{"formula": "FeMn2Pt", "sg": "P4/mmm", "xc": "PET-OMat-S (machine-learned potential)", "incompressibility [GPa]": 106}
{"formula": "SrNbF7", "sg": "P21/m", "xc": "DFT (PBEsol)", "incompressibility [GPa]": 54}
{"formula": "Ta2CAs", "sg": "R3m", "xc": "DFT (PBEsol)", "incompressibility [GPa]": 237}
{"formula": "ordered AgI0.75Cl0.25", "sg": "Pm-3m", "xc": "DFT-LDA", "incompressibility [GPa]": 58}
{"formula": "RbMg4SbBi2", "sg": "P4/mmm", "xc": "DFT-LDA", "incompressibility [GPa]": 26}
{"formula": "In2Ga3AsP4", "sg": "Imm2", "xc": "PET-OMat-S (machine-learned potential)", "incompressibility [GPa]": 65}
{"formula": "TiSiO4", "sg": "C2221", "xc": "DFT (PBEsol)", "incompressibility [GPa]": 110}
{"formula": "Ba2Sc2O5", "sg": "C2/m", "xc": "DFT (PBEsol)", "incompressibility [GPa]": 86}
{"formula": "W2Ru6AlGa3", "sg": "I4mm", "xc": "r2SCAN meta-GGA", "incompressibility [GPa]": 245}
{"formula": "Nb3C", "sg": "Cmcm", "xc": "PET-OMat-S (machine-learned potential)", "incompressibility [GPa]": 218}
{"formula": "MnIr7", "sg": "Fm-3m", "xc": "DFT (PBEsol)", "remark": "not the ground state", "incompressibility [GPa]": 345}
{"formula": "Hf2MgN", "sg": "Cmcm", "xc": "PET-OMat-S (machine-learned potential)", "incompressibility [GPa]": 105}
{"formula": "Ca4Mg2SSe5", "sg": "C2/m", "xc": "PET-OMat-S+D3(BJ) (machine-learned potential)", "incompressibility [GPa]": 57}
{"formula": "Ti3WO8", "sg": "Immm", "xc": "DFT (PBEsol)", "remark": "doubtful", "incompressibility [GPa]": 234}
{"formula": "Cu3ZnAl2", "sg": "P4/mmm", "xc": "HISS", "incompressibility [GPa]": 121}
{"formula": "SrPdO3", "sg": "P63mc", "xc": "PET-MAD-S 1.6 (machine-learned potential)", "incompressibility [GPa]": 75}
{"formula": "HfYB4", "sg": "Pmmm", "xc": "DFT (PBEsol)", "incompressibility [GPa]": 214}
{"formula": "CaMgIn2", "sg": "Fm-3m", "xc": "PET-OMAD-S (machine-learned potential)", "incompressibility [GPa]": 39}
{"formula": "Na3TaSe3S", "sg": "Cm", "xc": "SevenNet-0 (machine-learned potential)", "incompressibility [GPa]": 18}
{"formula": "Cd5Zn3Se4Te4", "sg": "R3m", "xc": "Stillinger-Weber (force field)", "incompressibility [GPa]": 51}
{"formula": "LaPtP", "sg": "P63/mmc", "xc": "DFT (PBEsol)", "incompressibility [GPa]": 127}
{"formula": "Ca2Sc2O5", "sg": "P4/mmm", "xc": "rigid-ion Morse (force field)", "remark": "doubtful: the cell is unstable against strain in DFT", "incompressibility [GPa]": 135}
{"formula": "Ga3AlN2P2", "sg": "P3m1", "xc": "PET-OMat-S (machine-learned potential)", "incompressibility [GPa]": 98}
{"formula": "Sc3CoAu2", "sg": "P4/mmm", "xc": "SevenNet-0 (machine-learned potential)", "incompressibility [GPa]": 105}
{"formula": "Ga3GeSe2", "sg": "Immm", "xc": "DFT (PBEsol)", "incompressibility [GPa]": 67}
{"formula": "CdCN2", "sg": "I-42d", "xc": "DFT (PBEsol)", "incompressibility [GPa]": 51}
{"formula": "Ba2CN2Cl2", "sg": "C2/m", "xc": "HSE06 hybrid DFT", "incompressibility [GPa]": 37}
{"formula": "SrAl2C2", "sg": "P-3m1", "xc": "PET-OMAD-S (machine-learned potential)", "incompressibility [GPa]": 115}
{"formula": "CdTa2O6", "sg": "Imm2", "xc": "MACE-MPA-0 (machine-learned potential)", "incompressibility [GPa]": 166}
{"formula": "SrBeSbH", "sg": "P3m1", "xc": "SOGGA11", "incompressibility [GPa]": 43}
{"formula": "AgCu2Al", "sg": "P4/mmm", "xc": "DFT (PBEsol)", "incompressibility [GPa]": 140}
{"formula": "TiV3", "sg": "P4/mmm", "xc": "DFT (PBEsol)", "incompressibility [GPa]": 170}